Computed values

With r²SCAN, we obtain for the (112) facet of La5 Si3 in I4/mcm, #140 an electron work function of 2.54 eV. With HSE06, we obtain for NaCuReCl6 in P21 a computed band gap of 2.47 eV. Calculations on the (001) facet of Ir4 Os1 Pd1 Ta2 in P4/mmm, #123 with r²SCAN yield a γ_surf of 3.03 J m⁻². With r2SCAN+rVV10, we obtain for Al3 Cd2 S6 in I-43m, #217 a magnetic moment of 0.00 μB/atom. Calculations on Ge1 Ni1 Pt1 Si1 in P21/m, #11 with r²SCAN yield a ρ of 10.35 g/cm³, a signed distance to the hull of all other phases (positive above) of 6 meV atom⁻¹, a cohesive energy of the solid of 5.21 eV per atom and an electronic DOS g(E_F) of 0.32 per eV per atom. With PBEsol, we obtain for the (001) facet of Au4 K1 La2 in I4/mmm, #139 a γ_surf of 0.35 J m⁻². Calculations on OsIr2 in I4/mmm with r2SCAN+rVV10 yield a formation enthalpy of 0.00 eV per atom. With G0W0 with the Wannier-Mott model (from r2SCAN), we obtain for Rh1 S6 Sc3 in F222, #22 (remark: estimated for the indirect exciton, with the direct one at 2.03 eV, and with the binding by the Wannier-Mott model) a computed optical gap E_opt from G_0W_0 plus the Bethe-Salpeter equation of 1.78 eV. Calculations on Zn2PtO4 in P4122 with HSE06 yield a formation enthalpy of -1.12 eV per atom. Calculations on GdSiS3 in P21/c with HSE06 yield a computed band gap of 2.96 eV. Calculations on Bi6 Cl6 Mo1 O9 in P21/m, #11 with HSE06 yield a computed smallest direct gap of 1.81 eV and a computed fundamental gap including spin–orbit effects of 1.38 eV. With the study of a defect (r2SCAN, against HSE06's band edges), we obtain for Na on Sr's site in Sr2Bi2O2S3 in C2/m a dopant defect formation energy with E_F at the centre of the gap of 0.70 eV. With r²SCAN, we obtain for BaCa6O(PO4)4 in R-3m a magnetic moment of 0.00 μB/atom. Calculations on the (11-20) facet of Bi6 O12 Se1 in R-3, #148 with r²SCAN yield a γ_surf of 0.27 J m⁻². Calculations on Al7TiV7BO28 in P1 with HSE06 yield a formation enthalpy of -2.80 eV per atom. With r²SCAN, we obtain for Zr4NbMoC2N2 in Pmma a magnetic moment of 0.00 μB/atom. Calculations on Pr2 Se2 Te1 in I-42d, #122 with r2SCAN+rVV10 yield a shear modulus G of 33 GPa and an E of 83 GPa. With TASK, we obtain for Ga2 Lu2 O7 Zn1 in P63mc, #186 a computed E_g,dir^TASK − E_g,fund^TASK of 0.00 eV. Calculations on Zn in P63/mmc with r²SCAN yield a shear modulus G of 40 GPa and an E of 100 GPa. As measured, Zn (hcp, P63/mmc) has a shear modulus of 37.3 GPa and a Young's modulus of 105 GPa. With HSE06, we obtain for B8 N8 O6 Ti3 in P-1, #2 a computed band gap of 3.64 eV. Calculations on Ca5 Ga2 H1 I1 in I4/mcm, #140 with PBEsol yield an atomic volume of 25.7 A^3/atom. Calculations on YNiGa in Pnma with r²SCAN yield an atomic volume of 17.8 A^3/atom. Calculations on F4 Sn1 Zn1 in C2/c, #15 with HSE06 yield a computed smallest direct gap of 4.11 eV. With B3LYP, we obtain for Al18 Au17 Ga1 S36 in P-6m2, #187 a magnetic moment of 0.00 μB/atom.